Computed values

## As2 Ba1 Cu2 Fe1 [Cmcm]
r2SCAN results
cell volume per atom: 19.8 Å^3/atom